Calculated properties

When InAl4P5 (space group I-4) is calculated with SevenNet-l3i5 (machine-learned potential), the incompressibility is 75 GPa.

We ran PBEsol on Ca2SnF8 (space group C2/m) and found that its incompressibility is 64 GPa.

We ran MACE-MPA-0 (machine-learned potential) on Al3GaAsP2Sb (space group Amm2, orthorhombic) and found that its incompressibility is 76 GPa.

When BaMg6In2 (space group P4/mmm) is calculated with HSE06, the incompressibility is 36 GPa.

We ran PBEsol on MgSrTe2 (space group R-3m, rhombohedral) and found that its incompressibility is 42 GPa.

When Sr4BaN2S2 (space group C2/m, monoclinic) is calculated with SevenNet-0+D3(BJ) (machine-learned potential), the incompressibility is 44 GPa.

When SrGaSi (space group I41md) is calculated with PBEsol, the incompressibility is 56 GPa.

When Al2Ga2In3As7 (space group I-4m2, tetragonal) is calculated with PET-OMAD-S (machine-learned potential), the incompressibility is 59 GPa.

We ran PBEsol on GaBP2 (space group R3m, rhombohedral) and found that its incompressibility is 111 GPa.

When Sn2InAu2Sb (space group P-4m2, tetragonal) is calculated with PBEsol, the incompressibility is 77 GPa.

We ran PBEsol on NbHf2CN (space group R3m, rhombohedral) and found that its incompressibility is 224 GPa.

When Zr3CN2 (space group P-62m, hexagonal) is calculated with PET-OMAD-S (machine-learned potential), the incompressibility is 210 GPa.

When Sc2PSe (space group P4/mmm, tetragonal) is calculated with r2SCAN, the incompressibility is 97 GPa.

When ScAlN2 (space group R3m) is calculated with PET-OMAD-S (machine-learned potential), the incompressibility is 163 GPa.

We ran PBEsol on Mg3Y6Cu2Ni (space group Cmmm) and found that its incompressibility is 52 GPa.

We ran PBEsol on CdRbAs (space group P4/nmm, tetragonal) and found that its incompressibility is 25 GPa.

We ran PBEsol on CsRbLi4I6 (space group C2/m) and found that its incompressibility is 16 GPa.

We ran rVV10 on W2Nb2SSe7 (space group P3m1) and found that its incompressibility is 50 GPa.

When Al2In4AsP5 (space group P3m1, trigonal) is calculated with PET-MAD-S 1.6 (machine-learned potential), the incompressibility is 68 GPa.

When RhHgTlI6 (space group P312, trigonal) is calculated with PBEsol, the incompressibility is 18 GPa.

When Ga2ZnCuBa (space group I-4m2, tetragonal) is calculated with HSE06, the incompressibility is 51 GPa.

When Pd3Si (space group Pm-3m) is calculated with HISS, the incompressibility is 198 GPa.

When BeMg2Se3 (space group Cc, monoclinic) is calculated with PBEsol, the incompressibility is 56 GPa.

We ran PET-MAD-S 1.6 (machine-learned potential) on InZr4Sc (space group Cmmm, orthorhombic) and found that its incompressibility is 73 GPa.

We ran PBEsol on ordered Sr0.5Ca0.5Au (space group Amm2, orthorhombic) and found that its incompressibility is 48 GPa.

We ran PET-MAD-S 1.6 (machine-learned potential) on SrBa2Br6 (space group P-62m, hexagonal) and found that its incompressibility is 32 GPa.

When Zn2RbBO3Br2 (space group R32, rhombohedral) is calculated with SevenNet-l3i5 (machine-learned potential), the incompressibility is 27 GPa.

When Ba2AlSi3 (space group Imm2) is calculated with PET-OMat-S (machine-learned potential), the incompressibility is 46 GPa.

We ran SevenNet-0 (machine-learned potential) on Al4Pd3Fe (space group P4/mmm, tetragonal) and found that its incompressibility is 148 GPa.

When Ga2PdAgTi2 (space group P-6m2, hexagonal) is calculated with PET-OMAD-S (machine-learned potential), the incompressibility is 130 GPa.

We ran PBEsol on PbAu3Ba2 (space group Pmm2, orthorhombic) and found that its incompressibility is 43 GPa.

When Ga2AgNaS4 (space group I-4, tetragonal) is calculated with MACE-MPA-0+D3(BJ) (machine-learned potential), the incompressibility is 51 GPa.